Computed values

a stack of amorphous Al2O3 between Mo(110) electrodes, interface 2 | r2SCAN meta-GGA (remark: one small model of the interface) | interfacial Mo–Al bond density between electrode and oxide: 10.7 per nm² | mean electrode-to-oxide Mo-Al bond length: 2.89 Å | interfacial Mo–O bond density between electrode and oxide: 11.6 per nm² | mean electrode-to-oxide Mo-O bond length: 2.20 Å